Simulation summary

Compound  Symmetry  System  Method  Result
YInS$_2$  R3m  -  HSE06  theoretical density 4.287 g/cm3; average distance from each atom to its closest neighbor 2.833 Å; unit-cell edge length a 3.968 Å; cell length c 22.83 Å; mean distance d$_{avg}$ of the 6 nearest atoms from the Y site 2.742 Å
SrCa$_2$PbTe$_2$Se$_2$  P2/m  -  AM05  cell volume per atom 30.8 Å3/atom
CuPS3  P42/mnm  +3.6% uniaxial strain along [001]  r2SCAN+D4  lowest optical phonon frequency at Γ (imaginary shown as negative) 43.20 cm^-1; mean clamped-ion dielectric constant 6.843; directionally averaged long-wavelength refractive index 2.616
Co$_2$SnGe$_2$  P$\bar{3}$m1  -  r2SCAN  theoretical density 8.369 g/cm3; average distance from each atom to its closest neighbor 2.370 Å; unit-cell edge length a 4.338 Å; cell length c 4.650 Å; mean distance d$_{avg}$ of the 6 nearest atoms from the Sn site 2.592 Å